Al$_3$As$_4$Ga (11-20) surface (space group R3m), 4.0 Å film; MACE-MPA-0 (machine-learned potential); surface energy: 0.61 J/m^2
PtSi$_2$Zr (010) surface (space group Pmc2$_1$), 20.8 Å film; GGA-PBEsol; surface energy: 2.52 J/m^2
Al$_6$FeMo (010) surface (space group C2/m), 3.6 Å film; SevenNet-l3i5 (machine-learned potential); surface energy: 1.54 J/m^2
gallium phosphide (GaP), (110) surface, 17.3 Å film; GGA-PBEsol; surface energy: 0.89 J/m^2 [measured: surface energy 1.5 J/m² (single crystal, (110) face, indentation bend fracture)]
B2 rubidium iodide (110) surface, 18.5 Å film; PBE+D4 (remark: doubtful: it includes the strain energy of another functional's geometry); surface energy: 0.18 J/m^2
gallium (Ga) (space group Cmce), (010) surface, 11.5 Å film; r2SCAN+D3(BJ) (remark: doubtful: it includes the strain energy of another functional's geometry); surface energy: 1.29 J/m^2 [measured: Ga (Cmce): mean surface energy 0.767 J/m² (283 to 293 K)]
B1 lead sulfide (110) surface, 4.2 Å film; PET-OMat-S (machine-learned potential); surface energy: 0.18 J/m^2
BiTl (110) surface (space group F-43m), 14.5 Å film; PBEsol+D3 (remark: doubtful: it includes the strain energy of another functional's geometry); surface energy: 0.39 J/m^2
K2NaAlF6 (space group Fm-3m), (110) surface, 8.6 Å film; SevenNet-l3i5 (machine-learned potential); surface energy: 0.50 J/m^2
C11b CuHf$_2$ (001) surface, 11.2 Å film; GGA-PBE; surface energy: 2.59 J/m^2
aluminum nitride (AlN), (10-10) surface, 5.4 Å film; GGA-PBEsol; surface energy: 2.18 J/m^2
Zn2SSe (space group P63mc), (10-10) surface, 10.3 Å film; r²SCAN (remark: doubtful: it includes the strain energy of another functional's geometry); surface energy: 0.53 J/m^2
MoSi$_4$W (100) surface (space group C2/m), 11.8 Å film; optB88-vdW (remark: doubtful: it includes the strain energy of another functional's geometry); surface energy: 2.37 J/m^2
HgMgTe$_3$Zn (11-20) surface (space group P3m1), 9.0 Å film; PET-MAD-S 1.6 (machine-learned potential); surface energy: 0.28 J/m^2
GeO$_4$Sn (010) surface (space group Cmmm), 9.8 Å film; GGA-PBEsol; surface energy: 1.20 J/m^2
Ir2B3 (space group C2/m), (100) surface, 20.9 Å film; r²SCAN (remark: doubtful: it includes the strain energy of another functional's geometry); surface energy: 1.30 J/m^2
(100)-oriented KAuCl₄ surface (space group I4/mcm), slab thickness = 7.1 Å; PET-OMAD-S+D3(BJ) (machine-learned potential); surface energy: 0.23 J/m^2
NiCu2 (space group Immm), (001) surface, 11.2 Å film; PET-OMat-S (machine-learned potential); surface energy: 1.81 J/m^2
WC-type niobium nitride (11-20) surface, 10.4 Å film; PET-OMat-S (machine-learned potential); surface energy: 2.73 J/m^2
AgCaP (10-10) surface (space group P-62m), 6.0 Å film; PBE+D3(BJ) (remark: doubtful: it includes the strain energy of another functional's geometry); surface energy: 1.42 J/m^2
HCdOCl (space group P63mc), (11-20) surface, 5.5 Å film; LDA (remark: doubtful: it includes the strain energy of another functional's geometry); surface energy: 0.62 J/m^2
alpha-PbO2-type germanium dioxide (100) surface (space group Pbcn), 4.3 Å film; PBE+D3(BJ) (remark: doubtful: it includes the strain energy of another functional's geometry); surface energy: 1.99 J/m^2
NbO$_4$W (010) surface (space group Cmmm), 14.1 Å film; GGA-PBE (remark: doubtful: it includes the strain energy of another functional's geometry); surface energy: 0.99 J/m^2
As$_4$In$_5$P (11-20) surface (space group R3m), 8.6 Å film; PET-MAD-S 1.6 (machine-learned potential); surface energy: 0.59 J/m^2
magnesium oxide (MgO), (110) surface, 10.5 Å film; r²SCAN (remark: doubtful: it includes the strain energy of another functional's geometry); surface energy: 2.47 J/m^2 [measured: MgO (Fm-3m): mean surface energy 1 J/m² (298 K, in vacuum)]
Mo$_2$W$_3$ (010) surface (space group Fmmm), 6.7 Å film; GGA-PBEsol (remark: doubtful: it includes the strain energy of another functional's geometry); surface energy: 3.66 J/m^2
InGa2Al2As5 (space group Cm), (010) surface, 8.2 Å film; GGA-PBE; surface energy: 0.57 J/m^2
CNTi$_2$ (010) surface (space group Cmmm), 17.0 Å film; r²SCAN; surface energy: 1.57 J/m^2
C$_2$MoW (11-20) surface (space group P-6m2), 5.8 Å film; GGA-PBEsol; surface energy: 3.96 J/m^2
CoCu$_2$Ti (110) surface (space group P4mm), 6.4 Å film; GGA-PBE (remark: doubtful: it includes the strain energy of another functional's geometry); surface energy: 1.81 J/m^2
CaF2-type cobalt disilicide (111) surface, 12.4 Å film; PET-OMat-S (machine-learned potential); surface energy: 1.28 J/m^2
FeMo2 (space group P-3m1), (11-20) surface, 8.7 Å film; PET-OMat-S (machine-learned potential); surface energy: 2.54 J/m^2